Calculated properties

one N atom on free-standing monolayer 1H-WS2 with two S vacancies, one in each face and as close as they can be, at the transition state for permeation / r²SCAN+rVV10 (remark: bonds of the sheet break open) / distance d from the membrane midplane 0.00 Å / N Bader charge -1.41 e / PAW-sphere magnetic moment of N 0.05 μB / smallest separation between the guest nitrogen and any tungsten atom of the host sheet 1.92 Å / maximum displacement of the membrane atoms 0.37 Å / deformation energy E_def of the sheet 1.58 eV
one zirconium atom on an unsupported 1T-PtSe2 monolayer with two selenium vacancies, one on each side, at the closest possible distance, where the adatom comes to rest / r²SCAN+rVV10 (remark: this method missed its lab check) / vertical distance from the sheet midplane 1.28 Å